First-principles data

Sc3Fe2AlO9 (Cmmm); PBEsol; density of states within about 0.4 eV of the Fermi energy: 0.393 states/eV per atom; DOS spin polarization near E$_{F}$: -61.76 %; largest atomic spin magnetic moment: 1.072 μ_B
HfVB2 (Pmn21); PET-OMAD-S (machine-learned potential); volume: 10.8 Å³/atom
orthorhombic NiCoFeTi (Pmm2, No. 25), constrained to the MnFeCoNi lattice; r²SCAN (remark: doubtful); density of states within about 0.2 eV of the Fermi energy: 0.820 states/eV per atom; Fermi-surface average of v$_{F}$: 3.221 10⁵ m/s; DOS spin polarization near E$_{F}$: -43.02 %; largest atomic spin magnetic moment: 2.363 μ_B
Mo4SSeTe6 (P3m1, no. 156), -0.8% (0001) biaxial strain; LDA; elastic strain energy: 1.901 meV/atom; mean in-plane stress σ$_{∥}$ (positive = tensile): -1.552 GPa